Calculated properties

Formula; Symmetry; Method; Remark; Result
Au5Ag5Pd2; #12; r²SCAN; -; "modulus of rigidity (G) 34 GPa; Young's modulus E 94 GPa"
monoclinic tungsten dioxide; -; r2SCAN+U; the magnetic order is undecided; "largest atom-resolved magnetic moment 0.70 Bohr magnetons; magnetization 0.00 T"